Calculated properties

We ran WC on chalcopyrite magnesium silicon arsenide (space group I-42d) (biaxial ε_∥ = -4.5%, (100) plane) and found that its E_onset (α = 10 μm⁻¹) is 2.122 eV, its spectral reflectance at 589 nm is 39.25 %, its refractive index n (λ = 589 nm) is 4.309, its extinction coefficient k at 589 nm is 0.435, its refractive index n (λ = 193 nm) is 1.351 and its extinction coefficient k at 193 nm is 2.511.